First-principles data

According to HSE06, the (110) surface of TaRuCoZn [F-43m] (4.2 Å film) has a work function of 4.64 eV.
According to r2SCAN+rVV10, Zr3Ni2Si4(010) surface [C2/m] (thickness t = 7.8 Å) has a work function of 4.42 eV.